Calculated properties

Task: estimate the r²SCAN+rVV10 result for Zn2SeTe (P-4m2) (+1% uniaxial strain along [001]).
Answer: me* 0.13 m_e

Q: What does LDA give for YAlN2 (P3m1) (+3% biaxial strain in the (0001) plane)?
A: The me* is 0.23 m_e.

Q: What does mBJ give for B3 BeTe?
A: The me* is 0.41 m_e.

Task: estimate the PBEsol result for trigonal ZrSiC2 (P3m1, trigonal) (under uniaxial strain of +2.4% in the [11-20] direction) (remark: doubtful).
Answer: me* 0.21 m_e

When C (Fd-3m) is measured, the electron mass is 0.386 m_e (diamond, single crystal, conductivity, time-resolved cyclotron resonance).
Task: estimate the GLLB-SC result for cubic diamond (C).
Answer: me* 0.39 m_e

Task: estimate the PBEsol result for rocksalt NaI (under 0.5 GPa).
Answer: me* 0.25 m_e

Task: estimate the PBEsol result for trigonal Al3PAs2 (P3m1, trigonal).
Answer: me* 0.31 m_e

Task: estimate the PBE result for trigonal Al3P2As (P3m1, trigonal).
Answer: me* 0.33 m_e

Experimentally, InP (F-43m) at ambient pressure has an electron mass of 0.079 m_e (298 K, density-of-states).
Q: What does rSCAN give for InP (under 4 GPa)?
A: The me* is 0.09 m_e.

As measured, AlAs (F-43m) at ambient pressure has an electron mass of 0.71 m_e (density-of-states, X minimum).
Q: What does r2SCAN give for AlAs (under 2 GPa)?
A: The me* is 0.31 m_e.

Q: What does PBEsol give for cubic SrF2 (Fm-3m, cubic) (using the HgF2 cell parameters)?
A: The me* is 0.51 m_e.

Task: estimate the PBEsol result for cubic BN ((110) plane strained biaxially by +3%, remaining dimensions unchanged).
Answer: me* 0.39 m_e